Simulation summary

Q: What does PBEsol give for PbHgSeTe in #160 (constrained to the CdHgSeTe lattice) (remark: doubtful)?
A: The electronic density of states near the Fermi level (within about 0.2 eV) is 0.050 states/eV per atom.

Q: What does PBEsol give for AgCuAl in #156 (ε_[0001] = +1.2%, uniaxial)?
A: The electronic density of states near the Fermi level (within about 0.2 eV) is 0.305 states/eV per atom, the Fermi velocity averaged over the Fermi surface is 9.302 10⁵ m/s and the σ (uniaxial, tension positive) is 1.858 GPa.

Q: What does r2SCAN give for TaW<sub>2</sub>MoP<sub>4</sub> in #38?
A: The electronic density of states near the Fermi level (within about 0.2 eV) is 0.363 states/eV per atom.

Task: estimate the PBE+D3(BJ)+SOC result for In in #229.
Answer: electronic density of states near the Fermi level (within about 0.2 eV) 0.481 states/eV per atom and Fermi velocity averaged over the Fermi surface 13.61 10⁵ m/s

Q: What does r²SCAN+D3(BJ) give for purple plague (AuAl<sub>2</sub>)?
A: The electronic density of states near the Fermi level (within about 0.2 eV) is 0.292 states/eV per atom, the Fermi velocity averaged over the Fermi surface is 11.27 10⁵ m/s, the G<sub>VRH</sub> is 46.25 GPa, the polycrystalline Young's modulus (Hill) is 123.4 GPa, the elastic tensor component C<sub>11</sub> is 167.4 GPa and the elastic tensor component C<sub>12</sub> is 102.4 GPa.

Task: estimate the LDA result for IrCo<sub>2</sub> in #12.
Answer: electronic density of states near the Fermi level (within about 0.2 eV) 1.523 states/eV per atom, spin polarization P close to the Fermi level -15.47 % and maximum spin magnetic moment on a single atom 1.506 μB

Task: estimate the WC result for Pt2Mo-type VNi<sub>2</sub> (+2% [100] uniaxial strain, lateral dimensions fixed).
Answer: electronic density of states near the Fermi level (within about 0.2 eV) 0.911 states/eV per atom and Fermi velocity averaged over the Fermi surface 3.268 10⁵ m/s

Q: What does LDA give for bct Sn in #139?
A: The electronic density of states near the Fermi level (within about 0.2 eV) is 0.525 states/eV per atom, the Fermi velocity averaged over the Fermi surface is 15.36 10⁵ m/s, the G<sub>VRH</sub> is 13.14 GPa, the polycrystalline Young's modulus (Hill) is 36.66 GPa, the elastic tensor component C<sub>11</sub> is 67.22 GPa and the elastic tensor component C<sub>12</sub> is 53.30 GPa.
Measurements on Sn (body-centred tetragonal, I41/amd) find a Young's modulus of 55 GPa. Measurements on Sn (tetragonal, I41/amd) find a shear modulus of 18.4 GPa.